1. rhombohedral Cr2Se3 (R-3), -1% equibiaxial strain in (0001): optB86b-vdW magnetization M 1.20 μB per atom
2. Al6NAs5 (R3): GGA-PBEsol elastic stiffness coefficient c13 41.11 GPa, elastic stiffness coefficient c33 166.9 GPa, elastic stiffness coefficient c44 34.28 GPa, Hill-averaged Poisson ratio 0.279, estimated Vickers hardness (empirical correlation) 6.404 GPa, longitudinal wave velocity of the polycrystalline aggregate 6.042 km/s
3. Sr2SnS3 (C2/c): GLLB-SC conduction-band effective mass 0.41 mₑ
4. LiVNO (Pmmn): GGA-PBEsol θD from the mean sound velocity 888.0 K
5. C4H6N2Se2Ge (Pmmn): r²SCAN calculated lowest direct band-gap energy E_dir 3.581 eV
6. Ti7Mn2 (C2/m): SevenNet-l3i5 (machine-learned potential) G_VRH 22.92 GPa, aggregate Young's modulus Y (VRH) 64.99 GPa, Hill-averaged Poisson ratio 0.418, longitudinal wave velocity of the polycrystalline aggregate 5.489 km/s, S-wave velocity of the polycrystalline material 2.061 km/s, θD from the mean sound velocity 281.0 K
7. Mg2STe (Pmc2_1): PET-OMat-S (machine-learned potential) V/N 28.2 Å³ per atom
8. MgCrGaO4 (Imma): MACE-MPA-0 (machine-learned potential) (remark: not the ground state; without LO-TO splitting) maximum zone-center phonon frequency (no LO-TO splitting) 676 cm^-1
9. HgMn6Te7 (I-4m2): GGA-PBEsol average DOS within approximately ±0.4 eV of the Fermi level 0.613 states/eV per atom, spin polarization near EF -63.15 %, maximum site-projected spin moment 4.252 Bohr magnetons
10. In2Ga2Al3P7 (R3m): PET-MAD-S 1.6 (machine-learned potential) elastic stiffness coefficient c44 36.93 GPa, Hill-averaged Poisson ratio 0.265, estimated Vickers hardness (empirical correlation) 6.298 GPa, longitudinal wave velocity of the polycrystalline aggregate 6.003 km/s, S-wave velocity of the polycrystalline material 3.396 km/s, θD from the mean sound velocity 402.1 K
11. Rh5Co (P-3m1): GGA-PBEsol average DOS within approximately ±0.2 eV of the Fermi level 1.279 states/eV per atom, spin polarization near EF -6.78 %, maximum site-projected spin moment 1.674 Bohr magnetons, magnetocrystalline anisotropy energy density (positive for an easy axis) 0.180 MJ/m³, local orbital moment on the most magnetic species 0.095 Bohr magnetons, G_VRH 163.2 GPa
12. CuZn2P2O8 (P-1): GGA-PBEsol (remark: doubtful) conduction-band effective mass 3.48 mₑ